Calculated properties

gaseous IrOF4 (name: tetrafluorooxoiridium) was studied in ωB97M-V//ωB97X-D3(BJ), where its E_elec(S = 3/2) − E_elec(S = 1/2) equals 0.22 eV.

Within r2SCAN+rVV10//rev-vdW-DF2, the elementary step CHC* + * → CH* + C* on Ir(111) (remark: not checked against measurements) is found to have a ΔE_rxn (species adsorbed separately) of -0.79 eV.

the electron-induced ion-pair dissociation of gaseous GaH3(PH3) into PH3⁺ and GaH3⁻ was studied in B2GP-PLYP-D3(BJ)//ωB97X-D3(BJ) (remark: not checked against measurements), where its thermochemical onset at 0 K equals 9.98 eV.

Within r2SCAN+rVV10, the reaction CH2CH(CH3)2* → H* + CH2C(CH3)2(g) (β-hydride elimination; the group's β H atom goes to the Si atom that bore the alkyl) at the two atoms of one dimer (Si-CH2CH(CH3)2 and Si-H) on otherwise H-terminated Si(001)-(2×1) (2.36 nm² supercell) (remark: its k-points omit Γ, so the gap may be too wide) is found to have an E_HOMO − E_vac of the slab before the reaction step of -5.26 eV, a vacuum-aligned lowest empty level of the slab before the surface reaction of -3.29 eV and a highest occupied level of the slab relative to the vacuum level after the reaction and removal of any gaseous product of -5.38 eV.

An In atom (with a share of the trapped electrons; neighbours O at 2.08, 2.09 and 2.20 Å; nearest metal In at 2.75 Å; 2.76 Å from the defect) at interstitial H (charge -1; as a hydroxyl; nearest metals Zn at 2.4 Å, Ga at 2.4 Å, Zn at 2.5 Å, In at 2.7 Å and In at 2.8 Å) in InGaZnO4 in the amorphous phase was studied in LAK on r2SCAN geometries (remark: such values missed their lab check, which had only other elements; a learned potential made the glass; metals trap two of the electrons, and in HSE06 such forms are almost never as stable as charge +1; the sign means little, as η is near 1), where its ¹¹⁵In quadrupolar coupling constant C_Q equals 308 MHz and its asymmetry η_Q of the quadrupole coupling tensor equals 0.93.

Within ωB97M-V//ωB97X-D3(BJ), gaseous VH2⁻ (quintet, anion of: vanadium dihydride) is found to have a ΔE_elec(triplet − quintet) of 0.35 eV.

A hydrogen–vacancy defect pair (H(i)–V(Mg)) in magnesium oxide in Fm-3m, #225 (ground-state structure at each charge state q) was studied in HSE06 (remark: the supercell may bias an open shell's anisotropy; not checked against measurements), where its minimum eigenvalue of the elastic dipole tensor P(q = +1), electron chemical potential at the VBM (positive for a defect that expands the host) equals 0.8 eV, its intermediate principal value of the elastic dipole tensor (positive = expansive) for charge state +1, Fermi level at the VBM equals 4.0 eV and its P_max(q = +1, E_F = E_VBM), largest eigenvalue of the elastic dipole tensor (positive = expansion) equals 4.4 eV.

Within r2SCAN-D4//ωB97X-D3(BJ), the gas-phase dissociative ionization e⁻ + SiI(NMe2)3 → SiI(NMe2)2 + NMe2⁺ + 2 e⁻ (remark: not checked against measurements; a ground state's spin is unsure; the ion is taken intact, though it has a lower isomer) is found to have a thermochemical onset at 0 K of 12.30 eV.

Within r2SCAN+rVV10, one Y atom on free-standing monolayer 1H-MoS2 with a vacancy of one Mo and all its six S neighbours (at the transition state for passing through) is found to have an out-of-plane distance from the center plane of the sheet of 0.00 Å, an Y Bader charge of 1.50 e, a shortest Y-Mo distance of 3.07 Å and a ΔE_def(sheet) of 0.11 eV.

The reaction MoOCl4 → MoOCl4* (between the inhibitors) at a full inhibitor layer of butanal (bound by butanal → C4H7O* + ½ H2; 5.9 per nm²), less one molecule per cell, on bare Mo(110) (1.54 nm² cell, gas at 10 Pa) was studied in transition-state theory on rev-vdW-DF2//r2SCAN+rVV10 (remark: not checked against measurements; from a constrained structure, not a true saddle; other bonds change too; the top may be a constrained point on the way into the layer; with estimated vibrations), where its log10 of the backward rate constant (s⁻¹) at 400 °C equals 6.9.

the aqueous equilibrium [BiF(H2O)7]²⁺ + F⁻ ⇌ [BiF2(H2O)5]⁺ + 2 H2O was studied in ωB97M-V/SMD//B3LYP-D4 with no outer waters (remark: this method missed its lab check; the method's mean absolute error on like measurements is 8.1 log units), where its log10 of the complex formation constant at 25 °C equals 19.6 and its standard free energy of reaction (ΔG°_r, 25 °C) equals -112.0 kJ mol⁻¹.

Within PBEsol, anatase TiO2 with 2 Al for Ti and 1 Mo for Ti in 8 formula units (lowest arrangement found, stress-free, space group Cm, the ideal anatase cell's axes a ≤ b) (remark: the same calculation in PBEsol on the r2SCAN+rVV10 structure missed its lab check) is found to have an electronic dielectric constant along a of 5.95, an ε^∞_bb of 5.94 and an optical permittivity ε_∞ along c of 5.72.